Relaxed structures from a DFT study of these cases:
- an O vacancy with added 2 H near the interface of La-doped HfO2/SiO2 on Si(001)
- an O vacancy near the interface of La-doped HfO2/SiO2 on Si(001)

They can include metastable forms and reference structures, such as a clean host or a free molecule. Learned potentials proposed many of the starting structures, and made any amorphous part.

A periodic cell (H6Hf29La4O127Si122), relaxed in r2SCAN:
288
Lattice="10.8885 0 0 0 10.8885 0 -0.2157 0.2866 38.3443" pbc="T T T"
Si 7.336 1.498 0.167
Si 6.447 6.593 0.324
Si 3.561 9.474 0.269
Si 9.249 3.96 0.477
Si 4.303 4.346 0.486
Si 1.65 7.006 0.458
Si 9.937 10.026 0.486
Si 0.689 0.944 0.6
Si 5.524 2.62 1.491
Si 5.332 8.319 1.505
Si -0.008 8.2 1.644
Si 8.018 5.495 1.717
Si 2.507 0.023 1.765
Si 8.256 0.082 1.8
Si 10.768 2.766 1.814
Si 2.788 5.511 1.844
Si 4.048 1.395 2.932
Si 6.732 4.037 3.039
Si 9.461 6.859 2.988
Si 6.746 9.576 2.954
Si 1.337 4.124 3.071
Si 4.105 6.964 3.092
Si 9.462 1.465 3.246
Si 1.271 9.513 3.159
Si 5.383 0.037 4.341
Si 2.718 2.746 4.38
Si 5.416 5.484 4.386
Si 10.828 5.5 4.381
Si 8.104 8.213 4.356
Si 10.837 0.034 4.495
Si 8.067 2.795 4.52
Si 2.687 8.208 4.484
Si 1.363 1.393 5.792
Si 6.709 1.378 5.79
Si 4.038 4.134 5.751
Si 9.493 4.155 5.793
Si 1.305 6.825 5.785
Si 6.795 6.827 5.756
Si 9.449 9.55 5.778
Si 4.063 9.587 5.78
Si -0.029 2.768 7.123
Si 5.376 2.769 7.135
Si 2.672 5.461 7.13
Si 5.42 8.194 7.114
Si 10.838 8.205 7.13
Si 8.103 10.91 7.13
Si 8.146 5.499 7.16
Si 2.713 10.924 7.161
Si 4.044 1.409 8.52
Si 9.482 1.389 8.472
Si 1.328 4.108 8.504
Si 6.77 4.112 8.492
Si 4.051 6.827 8.476
Si 9.506 6.854 8.514
Si 1.334 9.549 8.499
Si 6.77 9.55 8.499
Si -0.012 10.949 9.835
Si 2.668 2.744 9.874
Si 8.107 2.721 9.853
Si -0.015 5.487 9.852
Si 5.411 5.473 9.852
Si 2.695 8.166 9.86
Si 8.135 8.2 9.859
Si 5.435 10.94 9.851
Si 9.507 4.088 11.149
Si 4.054 4.087 11.206
Si 6.784 6.826 11.217
Si 4.078 9.565 11.167
Si 9.508 9.592 11.165
Si 1.326 1.398 11.264
Si 6.748 1.392 11.289
Si 1.356 6.794 11.26
Si 8.143 5.388 12.512
Si -0.024 8.243 12.51
Si 5.434 8.234 12.543
Si -0.062 2.796 12.592
Si 2.714 5.369 12.622
Si 2.754 10.906 12.557
Si 8.186 10.922 12.582
Si 5.325 2.746 12.662
Si 9.526 6.792 13.769
Si 4.099 6.819 13.854
Si 1.364 9.582 13.881
Si 6.829 9.565 13.935
Si 9.493 1.433 13.972
Si 6.768 4.099 13.953
Si 3.963 1.363 14.102
Si 1.352 3.999 14.074
Si 0.368 0.411 15.109
Si 0.275 5.793 15.12
Si 7.973 7.877 15.118
Si 2.543 7.981 15.136
Si 5.67 5.743 15.218
Si 5.689 0.241 15.276
Si 7.874 2.529 15.323
Si 2.052 2.105 15.44
O 1.395 6.901 15.582
O 6.799 6.869 15.662
O 6.769 1.385 15.762
H 5.038 5.195 16.445
O 8.871 8.333 16.409
H -0.056 10.815 16.44
O 10.485 5.368 16.539
O 3.269 8.48 16.517
O 5.14 10.385 16.625
O 8.446 3.226 16.689
O 2.142 2.25 17.112
Si 3.916 9.669 17.386
O 2.769 10.719 17.742
Si 9.003 8.261 18.001
Si 8.268 3.909 18.144
O 7.361 5.254 18.058
Si 10.626 5.596 18.113
Si 2.036 1.148 18.335
O 10.056 7.089 18.534
O 9.499 9.707 18.474
O 0.49 0.727 18.64
O 1.266 5.549 18.639
O 9.715 4.406 18.748
O 7.599 7.857 18.685
O 4.509 9.06 18.773
O 7.554 2.841 19.099
Si 7.04 6.393 19.186
O 5.417 6.563 19.218
Si 10.409 10.613 19.467
O 2.705 1.575 19.743
Si 4.488 7.762 19.77
O 5.776 1.009 19.866
O 2.984 7.162 19.941
Si 2.162 5.764 19.967
O 3.252 4.59 20.124
Si 6.615 2.305 20.292
O 0.391 9.456 20.26
O 9.497 0.558 20.474
O 7.713 6.059 20.597
O 5.617 3.548 20.741
O 2.967 9.733 20.925
O 5.269 8.439 21.048
Hf 4.793 10.61 21.022
O 0.66 3.105 21.205
O 1.083 5.731 21.217
Si 4.275 4.262 21.341
La 9.897 7.452 21.499
Si 1.481 9.68 21.505
O 7.546 2.133 21.617
Hf 2.147 1.88 21.665
H 9.774 4.861 21.695
O 8.499 9.219 21.707
Si 0.305 4.447 21.974
Hf 8.473 0.345 22.145
O 4.864 5.562 22.106
O 1.13 0.237 22.151
O 3.971 0.918 22.316
O 6.372 10.538 22.307
O 3.447 3.38 22.405
O 1.063 8.491 22.483
Hf 6.757 8.498 22.521
La 7.277 4.547 22.607
O 7.788 6.894 23.061
O 0.513 4.363 23.533
O 9.722 0.547 23.609
O 2.554 6.733 23.797
O 10.155 7.338 23.772
O 1.981 1.902 23.915
H 9.037 3.787 23.923
Hf 4.435 6.39 23.94
O 5.203 8.187 23.907
O 5.763 2.729 24.038
Hf 4.027 1.794 24.198
O 7.482 9.214 24.376
O 6.17 5.28 24.494
Hf 1.071 7.808 24.527
Hf 0.52 0.821 24.703
Hf 8.568 7.545 24.987
O 1.337 9.866 24.973
O 4.193 10.848 25.027
Hf 10.353 4.3 25.261
Hf 5.794 9.731 25.427
O 8.803 5.612 25.599
O 0.624 5.961 25.586
O 10.343 2.242 25.742
Hf 5.926 3.774 25.81
O 4.142 5.806 25.874
O 4.21 2.667 26.167
O 9.781 8.531 26.213
O 2.172 7.885 26.347
O 7.623 3.018 26.402
Hf 2.693 9.856 26.61
O 1.794 0.898 26.661
O 4.655 8.691 26.663
O 6.645 10.922 26.729
Hf 2.242 5.841 26.772
O 7.307 7.557 26.804
O 1.737 3.837 26.993
Hf 9.076 2.056 27.438
O 9.846 4.175 27.45
O 6.304 5.107 27.396
Hf 5.3 6.878 27.392
Hf 8.283 5.549 27.588
O 9.618 10.98 27.698
Hf 3.013 2.148 27.793
O 3.975 10.95 27.947
Hf 8.913 8.914 27.982
O 3.722 5.95 28.312
O 1.014 6.126 28.402
O 1.612 9.6 28.4
Hf 6.025 0.438 28.575
O 9.162 6.944 28.682
O 10.627 2.2 28.829
Hf 0.597 4.092 28.806
O 7.532 1.857 28.946
O 4.934 2.215 29.049
O 7.35 9.688 29.084
Hf 0.261 0.233 29.17
O 2.416 3.442 29.345
O 5.703 7.275 29.311
O 8.045 4.691 29.45
O 2.169 0.973 29.526
O 10.246 9.247 29.492
Hf 1.079 7.757 29.677
O 3.148 8.072 29.749
Hf 3.162 10.087 29.942
Hf 6.657 3.37 30.148
O 5.165 10.278 30.166
Hf 4.039 6.218 30.262
O 5.087 4.521 30.53
Hf 6.389 8.682 30.638
O -0.09 4.688 30.676
O 2.076 5.949 30.863
Hf 9.028 5.945 30.866
O 8.001 7.632 30.945
O 10.626 7.213 31.009
O -0.12 0.585 31.19
La 3.526 2.374 31.15
O 1.43 9.268 31.168
O 6.081 2.062 31.647
O 1.137 2.968 31.826
Si 1.297 4.757 31.794
O 5.012 7.504 31.752
O 3.251 10.931 31.842
O 7.817 4.321 31.867
La 9.688 9.037 31.971
Si 0.012 1.843 32.214
O 9.388 2.367 32.315
O 2.941 4.419 32.463
O 7.179 9.653 32.458
O 9.227 6.582 32.963
Hf 2.21 9.724 33.042
Si 8.445 3.431 33.078
O 0.648 5.305 33.166
Si 5.985 2.026 33.272
Si 4.556 7.495 33.323
O 3.019 7.966 33.377
O 4.771 3.098 33.592
O 0.48 1.361 33.715
Si 3.929 4.515 33.746
O 5.715 0.523 33.81
O 4.748 5.927 33.769
O 7.329 2.618 33.923
Si 10.128 5.647 33.891
O 0.232 9.754 33.864
Si 6.413 9.918 33.872
O 9.315 4.257 34.139
O 5.428 8.63 34.099
O 3.016 10.675 34.597
Si 0.002 11.104 34.784
O 3.155 4.463 35.133
O 7.347 9.923 35.212
O 9.386 0.56 35.277
O 10.489 6.207 35.357
Si 2.591 0.406 35.997
O 2.729 2.024 36.016
O 0.969 11.001 36.08
Si 8.209 10.828 36.242
Si 2.472 3.586 36.29
O 0.92 4.053 36.353
Si 0.079 5.411 36.675
O 7.219 0.979 37.045
O 3.452 10.634 37.22
H 6.885 7.393 37.437
O 9.017 9.957 37.359
O 9.675 4.999 37.536
O 0.97 6.467 37.492
H 0.845 1.797 37.642
O 3.186 3.957 37.673
O 8.03 3.104 38.216
O 5.119 5.744 38.193
O 2.428 8.46 38.227

A periodic cell (H6Hf29La4O127Si122), relaxed in r2SCAN:
288
Lattice="10.8885 0 0 0 10.8885 0 -0.2157 0.2866 38.3443" pbc="T T T"
Si 7.346 1.504 0.143
Si 6.435 6.608 0.318
Si 3.559 9.483 0.272
Si 1.645 7.017 0.445
Si 9.251 3.973 0.461
Si 4.302 4.354 0.493
Si 9.942 10.04 0.484
Si 0.687 0.962 0.594
Si 5.532 2.634 1.488
Si 5.326 8.334 1.507
Si -0.007 8.215 1.641
Si 8.017 5.513 1.7
Si 2.506 0.044 1.759
Si 8.254 0.097 1.79
Si 10.763 2.785 1.808
Si 2.781 5.528 1.839
Si 4.042 1.421 2.928
Si 6.731 4.062 3.034
Si 9.451 6.883 2.981
Si 6.737 9.602 2.951
Si 1.325 4.149 3.069
Si 4.091 6.986 3.092
Si 9.451 1.489 3.24
Si 1.265 9.539 3.156
Si 5.375 0.067 4.341
Si 2.71 2.775 4.377
Si 5.41 5.511 4.383
Si 10.818 5.529 4.379
Si 8.096 8.241 4.352
Si 10.829 0.062 4.492
Si 8.062 2.825 4.52
Si 2.678 8.239 4.485
Si 4.027 4.167 5.749
Si 1.351 1.427 5.79
Si 6.696 1.413 5.79
Si 9.481 4.191 5.795
Si 1.291 6.86 5.786
Si 6.784 6.861 5.755
Si 4.051 9.623 5.782
Si 9.438 9.582 5.777
Si 8.092 0.057 7.128
Si -0.04 2.805 7.124
Si 5.363 2.806 7.139
Si 2.662 5.499 7.128
Si 5.41 8.232 7.112
Si 10.825 8.242 7.135
Si 2.7 0.075 7.165
Si 8.136 5.538 7.164
Si 9.466 1.43 8.47
Si 4.027 1.454 8.53
Si 1.315 4.151 8.504
Si 6.754 4.155 8.496
Si 4.038 6.871 8.474
Si 9.491 6.899 8.524
Si 1.318 9.593 8.505
Si 6.753 9.594 8.501
Si -0.032 0.107 9.84
Si 5.422 0.097 9.857
Si 2.651 2.796 9.884
Si 8.09 2.763 9.853
Si -0.025 5.531 9.857
Si 5.395 5.523 9.855
Si 2.687 8.214 9.861
Si 8.115 8.251 9.869
Si 9.488 4.131 11.145
Si 4.036 4.148 11.214
Si 6.761 6.879 11.228
Si 4.065 9.613 11.177
Si 9.478 9.654 11.179
Si 6.73 1.443 11.298
Si 1.3 1.451 11.27
Si 1.35 6.845 11.26
Si 8.123 5.433 12.505
Si -0.042 8.293 12.493
Si 8.162 0.099 12.615
Si 10.796 2.848 12.604
Si 2.71 5.436 12.643
Si 5.418 8.291 12.568
Si 2.735 10.962 12.556
Si 5.307 2.805 12.663
Si 9.516 6.836 13.744
Si 4.085 6.891 13.902
Si 1.33 9.639 13.862
Si 9.458 1.511 14.017
Si 6.747 4.16 13.959
Si 6.804 9.627 13.972
Si 3.936 1.432 14.098
Si 1.326 4.064 14.068
Si 0.347 0.464 15.105
Si 0.244 5.849 15.129
Si 7.999 7.936 15.108
Si 2.494 8.059 15.147
Si 5.686 5.815 15.241
Si 5.645 0.319 15.295
Si 2.011 2.176 15.427
Si 7.827 2.618 15.381
O 1.358 6.964 15.586
O 6.856 6.904 15.682
O 6.728 1.457 15.788
O 8.982 8.395 16.344
H -0.045 10.857 16.443
H 5.087 5.26 16.482
O 10.449 5.415 16.544
O 3.16 8.624 16.528
O 5.039 10.512 16.641
O 8.315 3.343 16.767
O 2.049 2.356 17.096
Si 3.814 9.802 17.409
O 2.676 10.852 17.8
Si 9.016 8.309 17.945
Si 10.639 5.623 18.122
Si 1.914 1.286 18.343
Si 8.251 3.95 18.269
O 7.341 5.287 18.358
O 10.025 7.117 18.543
O 7.534 7.947 18.455
O 9.498 9.733 18.493
O 0.36 0.862 18.633
O 1.297 5.561 18.587
O 9.732 4.44 18.778
O 4.419 9.164 18.767
O 5.319 6.686 19.109
O 7.639 2.819 19.231
Si 6.941 6.617 19.198
Si 10.342 10.706 19.481
Si 4.381 7.847 19.729
O 2.527 1.779 19.75
O 2.898 7.234 19.924
O 5.839 0.959 19.98
Si 2.094 5.81 19.998
O 3.247 4.686 20.23
O 0.406 9.62 20.279
Si 6.64 2.293 20.386
O 9.399 0.564 20.526
O 5.63 3.537 20.74
O 7.482 6.694 20.714
O 2.963 9.88 20.912
O 5.199 8.459 21.018
O 0.934 5.82 21.118
Hf 4.83 10.596 21.151
Si 4.345 4.317 21.37
La 10.059 7.501 21.393
O 0.547 3.185 21.489
Si 1.495 9.828 21.517
Hf 2.122 2.058 21.694
H 9.724 5.123 21.672
O 8.484 9.172 21.674
O 7.504 2.08 21.756
O 5.028 5.571 22.126
Hf 8.403 0.243 22.215
O 1.163 0.353 22.26
O 3.952 0.99 22.334
Si 0.075 4.48 22.325
Hf 6.847 8.193 22.321
O 3.516 3.454 22.469
O 1.118 8.593 22.451
O 6.327 10.367 22.515
La 7.534 4.369 22.926
O 7.85 6.696 23.169
H 1.112 4.927 23.267
O 9.691 0.453 23.632
O 9.913 3.896 23.567
O 2.676 6.814 23.679
O 10.234 7.364 23.709
O 5.328 8.083 23.816
Hf 4.512 6.331 23.929
O 1.946 2.061 23.982
O 5.805 2.658 24.137
Hf 4.007 1.815 24.195
O 7.602 9.06 24.348
Hf 1.16 7.818 24.425
Hf 0.534 0.782 24.608
O 6.225 5.188 24.612
O 1.384 9.854 24.931
Hf 8.672 7.452 24.967
O 4.158 10.839 24.972
Hf 5.854 9.73 25.166
O 0.775 5.915 25.379
Hf 10.594 4.219 25.494
O 8.946 5.477 25.604
O 10.351 2.101 25.771
Hf 5.893 3.709 25.912
O 4.151 5.751 25.864
O 4.144 2.659 26.188
O 2.212 7.853 26.298
O 9.874 8.411 26.259
O 7.643 3.007 26.44
O 4.772 8.659 26.487
Hf 2.759 9.811 26.543
O 6.629 10.868 26.607
O 1.835 0.824 26.659
O 1.492 3.904 26.808
Hf 2.273 5.845 26.762
O 7.408 7.381 26.829
Hf 5.352 6.871 27.337
Hf 9.106 1.946 27.438
O 9.847 4.07 27.482
O 6.269 5.044 27.466
Hf 8.262 5.445 27.559
O 9.628 10.874 27.726
Hf 3.095 1.958 27.797
O 4.01 10.866 27.923
Hf 8.968 8.766 27.983
O 3.749 5.958 28.275
O 1.032 6.087 28.378
O 1.675 9.532 28.386
Hf 6.092 0.324 28.49
O 9.206 6.788 28.706
O 10.674 2.11 28.802
Hf 0.62 4.021 28.788
O 7.556 1.747 28.928
O 4.985 2.112 29.011
O 7.372 9.593 29.009
Hf 0.296 11.021 29.148
O 2.465 3.369 29.154
O 5.724 7.252 29.27
O 8.058 4.587 29.43
O 2.207 0.9 29.544
O 10.302 9.133 29.482
Hf 1.112 7.697 29.676
O 3.169 8.004 29.793
Hf 3.201 10.018 29.946
Hf 6.669 3.278 30.113
O 5.208 10.21 30.123
Hf 4.094 6.165 30.222
O 5.082 4.429 30.492
O -0.079 4.624 30.644
Hf 6.433 8.633 30.619
O 2.135 5.801 30.821
Hf 9.055 5.878 30.814
O 8.056 7.595 30.898
O 10.687 7.13 31.018
La 3.555 2.33 31.12
O -0.128 0.512 31.156
O 1.458 9.234 31.168
O 6.081 1.998 31.629
O 1.16 2.888 31.728
O 5.073 7.439 31.724
O 7.817 4.271 31.842
Si 1.313 4.674 31.777
O 3.309 10.883 31.835
La 9.735 8.948 31.986
Si 0.025 1.779 32.162
O 9.419 2.344 32.273
O 7.219 9.596 32.444
O 2.929 4.307 32.499
O 9.241 6.535 32.932
Si 8.456 3.385 33.048
Hf 2.255 9.688 33.039
O 0.642 5.215 33.138
Si 6.002 1.96 33.255
Si 4.601 7.435 33.292
O 3.068 7.925 33.34
O 4.795 3.033 33.59
O 0.503 1.321 33.667
Si 3.951 4.449 33.748
O 4.772 5.861 33.721
O 5.734 0.456 33.789
O 7.358 2.542 33.888
Si 10.13 5.594 33.866
O 0.274 9.716 33.861
Si 6.449 9.861 33.858
O 9.303 4.215 34.125
O 5.475 8.561 34.08
O 3.036 10.652 34.596
Si 0.026 11.078 34.758
O 9.405 0.531 35.241
O 3.218 4.445 35.158
O 7.371 9.891 35.206
O 10.504 6.177 35.32
Si 2.606 0.399 35.991
O 2.742 2.016 36.004
O 0.982 11.002 36.063
Si 8.229 10.819 36.224
Si 2.495 3.577 36.297
O 0.946 4.058 36.336
Si 0.094 5.41 36.657
O 7.244 0.982 37.019
O 3.463 10.637 37.219
H 6.863 7.411 37.427
O 9.036 9.963 37.352
O 9.691 4.998 37.517
O 0.968 6.485 37.468
H 0.832 1.805 37.627
O 3.182 3.94 37.694
O 8.031 3.117 38.196
O 5.105 5.759 38.189
O 2.422 8.475 38.222

A periodic cell (H6Hf29La4O127Si122, charge +2), relaxed in r2SCAN:
288
Lattice="10.8885 0 0 0 10.8885 0 -0.2157 0.2866 38.3443" pbc="T T T"
Si 7.334 1.51 0.155
Si 6.432 6.602 0.327
Si 3.555 9.479 0.287
Si 9.242 3.967 0.473
Si 4.299 4.356 0.501
Si 1.643 7.021 0.454
Si 9.944 10.042 0.488
Si 0.689 0.962 0.608
Si 5.52 2.631 1.498
Si 5.322 8.326 1.516
Si 10.872 8.209 1.645
Si 8.01 5.506 1.71
Si 2.503 0.038 1.773
Si 8.246 0.09 1.788
Si 10.757 2.782 1.818
Si 2.773 5.524 1.844
Si 4.039 1.412 2.94
Si 6.726 4.053 3.043
Si 9.448 6.873 2.99
Si 6.734 9.592 2.958
Si 1.321 4.142 3.078
Si 4.086 6.977 3.1
Si 9.445 1.478 3.244
Si 1.259 9.527 3.163
Si 5.371 0.053 4.351
Si 2.704 2.764 4.385
Si 5.403 5.498 4.391
Si 10.812 5.517 4.389
Si 8.09 8.229 4.359
Si 10.821 0.049 4.498
Si 8.055 2.81 4.527
Si 2.67 8.224 4.494
Si 1.344 1.412 5.796
Si 6.692 1.397 5.801
Si 4.021 4.152 5.758
Si 9.475 4.175 5.803
Si 1.285 6.844 5.797
Si 6.778 6.846 5.762
Si 4.045 9.606 5.79
Si 9.431 9.566 5.784
Si 5.355 2.789 7.147
Si 10.841 2.786 7.132
Si 2.654 5.48 7.139
Si 5.402 8.213 7.122
Si 10.816 8.225 7.143
Si 8.086 10.926 7.138
Si 2.692 0.057 7.172
Si 8.128 5.521 7.171
Si 4.019 1.433 8.537
Si 9.462 1.407 8.481
Si 1.307 4.13 8.513
Si 6.748 4.135 8.503
Si 4.032 6.848 8.484
Si 9.483 6.881 8.533
Si 1.308 9.574 8.512
Si 6.748 9.572 8.51
Si -0.04 0.082 9.855
Si 5.413 0.074 9.864
Si 8.082 2.738 9.859
Si 2.638 2.769 9.893
Si -0.036 5.508 9.865
Si 5.389 5.497 9.865
Si 2.674 8.191 9.864
Si 8.109 8.23 9.882
Si 4.029 4.115 11.22
Si 9.481 4.102 11.153
Si 6.756 6.852 11.237
Si 4.051 9.59 11.177
Si 9.472 9.63 11.199
Si 1.291 1.424 11.288
Si 6.724 1.416 11.305
Si 1.339 6.822 11.266
Si 8.114 5.396 12.514
Si -0.048 8.264 12.514
Si 10.782 2.82 12.621
Si 2.701 5.408 12.638
Si 5.401 8.265 12.562
Si 2.728 10.931 12.571
Si 8.155 10.971 12.633
Si 5.295 2.766 12.671
Si 9.509 6.793 13.759
Si 4.073 6.86 13.894
Si 1.324 9.615 13.886
Si 6.725 4.126 13.963
Si 6.78 9.603 13.965
Si 3.938 1.388 14.121
Si 9.443 1.498 14.053
Si 1.328 4.036 14.071
Si 0.345 0.451 15.122
Si 0.256 5.816 15.135
Si 7.954 7.894 15.069
Si 2.492 8.021 15.148
Si 5.661 5.778 15.237
Si 5.644 0.276 15.331
Si 2.023 2.153 15.431
Si 7.789 2.601 15.408
O 1.355 6.936 15.62
O 6.834 6.864 15.698
O 6.717 1.42 15.845
O 8.913 8.377 16.329
H 5.07 5.232 16.489
H -0.031 10.841 16.465
O 10.522 5.366 16.592
O 3.176 8.534 16.558
O 5.067 10.439 16.699
O 8.218 3.377 16.812
O 2.088 2.327 17.126
Si 3.816 9.727 17.409
O 2.675 10.781 17.799
Si 8.925 8.303 17.909
Si 10.569 5.614 18.152
Si 1.956 1.234 18.328
Si 8.2 3.956 18.311
O 7.341 5.319 18.514
O 9.916 7.102 18.549
O 7.459 7.977 18.497
O 9.468 9.708 18.461
O 0.396 0.839 18.665
O 9.697 4.417 18.807
O 4.341 9.103 18.837
O 1.131 5.62 18.882
O 7.634 2.834 19.308
O 5.292 6.646 19.254
Si 6.921 6.659 19.304
Si 10.318 10.689 19.414
O 2.594 1.662 19.768
Si 4.325 7.799 19.818
O 5.774 1.065 19.997
Si 2.072 5.719 20.181
O 2.862 7.145 20.155
O 3.139 4.529 20.318
O 0.314 9.582 20.289
O 9.335 0.546 20.432
Si 6.593 2.381 20.439
O 5.596 3.614 20.775
O 7.503 6.883 20.815
O 2.868 9.891 20.891
Hf 4.77 10.595 21.019
O 5.118 8.476 21.081
La 10.016 7.506 21.232
O 0.604 3.088 21.345
Si 4.309 4.295 21.449
H 9.585 4.86 21.376
O 1.013 5.664 21.495
Si 1.418 9.808 21.507
Hf 2.173 1.946 21.686
O 7.457 2.083 21.819
O 8.615 9.11 21.866
Si -0.012 4.403 21.972
Hf 8.383 0.215 22.102
O 4.715 5.693 22.111
O 1.043 0.31 22.276
Hf 6.785 8.295 22.349
O 6.387 10.394 22.265
O 3.932 0.866 22.367
O 1.103 8.52 22.412
O 3.577 3.33 22.544
H 2.874 7.274 22.724
O 10.471 4.149 23.516
O 9.481 0.891 23.579
O 7.126 6.71 23.573
O 10.095 7.322 23.613
O 2.856 7.007 23.651
O 5.202 8.322 23.797
La 7.996 3.176 23.894
O 1.894 2.011 23.963
Hf 4.999 6.327 23.953
Hf 4.002 1.745 24.21
Hf 1.049 7.862 24.399
O 7.572 9.183 24.367
O 5.931 2.059 24.477
O 6.091 4.594 24.498
Hf 0.447 0.852 24.582
Hf 8.579 7.476 24.918
O 1.186 9.885 24.915
O 3.994 10.797 25.035
O 0.965 5.951 25.209
Hf 5.788 9.792 25.206
Hf -0.128 4.33 25.571
O 8.998 5.455 25.554
O 10.247 2.276 25.668
O 4.271 5.921 25.814
O 3.949 2.724 26.118
Hf 5.769 3.607 26.126
O 2.186 7.919 26.214
O 9.838 8.394 26.198
O 7.666 2.99 26.338
Hf 2.678 9.878 26.526
O 1.724 0.868 26.648
O 4.793 8.711 26.57
O 6.611 10.926 26.643
Hf 2.37 5.954 26.742
O 1.524 4.023 26.808
O 7.39 7.37 26.776
O 6.303 5.054 27.44
Hf 5.393 6.947 27.386
Hf 9.124 2.011 27.499
O 9.884 4.15 27.518
Hf 8.304 5.507 27.552
O 9.647 10.954 27.678
Hf 3.047 1.971 27.805
O 3.961 10.912 27.904
Hf 8.975 8.835 27.961
O 3.788 5.957 28.255
O 1.055 6.178 28.303
O 1.65 9.567 28.377
Hf 6.073 0.37 28.492
O 9.217 6.876 28.656
O 5 2.204 28.845
O 10.72 2.181 28.782
Hf 0.658 4.133 28.831
O 7.573 1.827 28.902
O 7.375 9.624 28.994
O 2.472 3.401 29.146
Hf 0.303 11.073 29.157
O 5.744 7.261 29.307
O 8.057 4.674 29.419
O 2.205 0.935 29.54
O 10.281 9.199 29.458
Hf 1.089 7.754 29.674
O 3.162 8.017 29.744
Hf 3.183 10.038 29.951
Hf 6.688 3.357 30.13
O 5.194 10.241 30.099
Hf 4.084 6.201 30.237
O 5.077 4.458 30.468
O -0.109 4.67 30.647
Hf 6.437 8.683 30.645
O 2.099 5.804 30.755
Hf 9.046 5.925 30.858
O 8.059 7.638 30.883
O 10.672 7.185 31.013
O -0.13 0.56 31.14
La 3.544 2.371 31.137
O 1.467 9.281 31.13
O 6.067 2.024 31.583
O 1.152 2.934 31.717
O 5.058 7.477 31.714
O 7.801 4.296 31.827
Si 1.31 4.71 31.79
O 3.298 10.93 31.818
La 9.722 8.993 32.023
Si 0.016 1.82 32.162
O 9.406 2.38 32.235
O 7.21 9.62 32.437
O 2.93 4.37 32.468
O 9.23 6.549 32.929
Si 8.448 3.404 33.039
O 0.637 5.268 33.133
Hf 2.26 9.735 33.062
Si 5.986 1.979 33.223
Si 4.586 7.466 33.294
O 3.051 7.953 33.307
O 4.774 3.058 33.523
O 5.715 0.477 33.745
O 0.493 1.358 33.654
Si 3.941 4.479 33.745
O 4.764 5.889 33.698
O 0.277 9.761 33.831
O 7.339 2.563 33.853
Si 10.124 5.617 33.887
Si 6.441 9.891 33.865
O 9.302 4.23 34.102
O 5.46 8.595 34.063
O 3.034 10.671 34.598
Si 0.015 11.117 34.761
O 3.204 4.451 35.137
O 9.388 0.554 35.208
O 7.371 9.923 35.189
O 10.484 6.192 35.332
Si 2.604 0.417 36.012
O 2.741 2.032 35.976
O 0.979 11.02 36.045
Si 8.227 10.844 36.234
Si 2.485 3.589 36.301
O 0.938 4.075 36.307
Si 0.087 5.418 36.677
O 7.232 0.995 37.009
O 3.454 10.639 37.219
O 9.056 9.986 37.329
H 6.862 7.405 37.435
O 9.684 4.991 37.519
O 0.97 6.493 37.464
H 0.844 1.804 37.64
O 3.184 3.954 37.679
O 8.029 3.114 38.191
O 5.103 5.754 38.186
O 2.414 8.48 38.215
